At the r2SCAN meta-GGA level, Mg₂Ag₃Ga₂ (space group Immm) shows a permittivity at 633 nm (ε1) of -18 and a permittivity at 633 nm (ε2) of 18. According to r2SCAN meta-GGA, Mo2Fe3Ni (space group P63/mmc) has a permittivity at 633 nm (ε1) of -2.8 and a permittivity at 633 nm (ε2) of 34. At the r²SCAN+rVV10 level, bismuth (space group Pmmn) shows a permittivity at 633 nm (ε1) of -35 and a permittivity at 633 nm (ε2) of 30. According to r2SCAN meta-GGA, Sr₈IrGa₂ (space group C2/m) has a permittivity at 633 nm (ε1) of -2.6 and a permittivity at 633 nm (ε2) of 14. According to r2SCAN meta-GGA, Y₂Ni₅Zn₅ (space group Pmmm) has a permittivity at 633 nm (ε1) of -6.5 and a permittivity at 633 nm (ε2) of 17. At the r2SCAN meta-GGA level, NbRuAu (space group Cmcm) shows a permittivity at 633 nm (ε1) of 10 and a permittivity at 633 nm (ε2) of 40. According to r2SCAN meta-GGA, CaY₅Au₆ (space group Cmmm) has a permittivity at 633 nm (ε1) of -4.3 and a permittivity at 633 nm (ε2) of 5.5. At the r2SCAN meta-GGA level, Sr₂Au₂Zn (space group Immm) shows a permittivity at 633 nm (ε1) of -14 and a permittivity at 633 nm (ε2) of 9.7.